Calculated properties

[PBEsol] Ge4Ir2LaSr(010) slab (Amm2, No. 38), 6.6 Å film: average DOS within approximately ±0.2 eV of the Fermi level = 0.701 states/eV per atom
[HSE06] ordered Cd0.5Hg0.5Se0.5Te0.5 (P-4m2, No. 115), arsenic incorporated on the tellurium sublattice (next to 4 Hg), 1 in 8: calculated width of the largest electronic gap close to EF = 0.350 eV, calculated energy gap between occupied and unoccupied states = 0.000 eV
[r2SCAN+D3(BJ)-ATM+SOC] N3WY (Pm, No. 6), sulfur incorporated on the nitrogen sublattice (site 2 of 3), 1 in 21 (remark: doubtful: it includes the strain energy of another functional's geometry): energy of substitution = 0.3 eV
[HSE06] Bi2PdSn3Sr3(10-10) slab (P-62m, No. 189), 21.2 Å film: calculated E_gap = 0.0 eV
[PBEsol] BaCaMg (C2/m, No. 12), zirconium incorporated on the calcium sublattice, 1 in 12: energy of substitution = 1.6 eV
[HSE06] GaNi2Ti2 (P4/mbm, No. 127), neutral nickel vacancy, 30-atom cell, from the pure elements (remark: doubtful: it includes the strain energy of another functional's geometry): defect formation enthalpy ΔHf = 1.1 eV
[PET-OMAD-S (machine-learned potential)] Mg2ScPd3 (P4/mmm), neutral Mg vacancy, 48-atom cell, from the pure elements: defect formation enthalpy ΔHf = 2.2 eV
[PET-OMat-S (machine-learned potential)] SSe5Sn6(010) slab (C2/m, No. 12), 12.6 Å film: γ_surf = 0.2 J/m2
[PBEsol+U] ordered Sr0.5Ca0.5CrO4(100) slab (I-4m2, No. 119), 3.7 Å film (remark: doubtful: it includes the strain energy of another functional's geometry): γ_surf = 0.4 J/m2
[HSE06] ordered CaIn0.5Ga0.5N (P4mm, No. 99), ytterbium incorporated on the calcium sublattice (site 1 of 2), 1 in 8 (remark: doubtful: a missing or small moment may come from starting with too little spin, or none): energy of substitution = -0.1 eV
[MS-PBEl] ordered GeS0.4Se0.2Te0.4(010) slab (Cm, No. 8), 4.0 Å film: electron affinity = 4.0 eV
[HSE06] Mo2AsS2 (P21/m), (010) surface, 4.7 Å film (remark: doubtful): work function Φ = 4.4 eV
[PBEsol] Cl6RbW (R-3m, No. 166) (remark: without LO-TO splitting): ω_max(Γ) = 380 cm⁻¹
[PBEsol] Mg2HgZnS4 (I-42m), (100) surface, 8.5 Å film: γ_surf = 1.0 J/m2
[LDA] InNSc2 (Cmcm, No. 63), neutral nitrogen vacancy, 32-atom cell: average DOS within approximately ±0.4 eV of the Fermi level = 0.610 states/eV per atom
[HISS] BaBiLaNiO6 (Cm, No. 8), molybdenum incorporated on the bismuth sublattice, 1 in 4 (remark: doubtful: the moment doesn't fit the electron count, so bands are partly filled on this k-mesh): calculated width of the largest electronic gap close to EF = 1.042 eV, calculated energy gap between occupied and unoccupied states = 0.000 eV, total spin magnetic moment of the cell = 7.246 μB, largest local spin magnetic moment μ_spin = 1.743 μB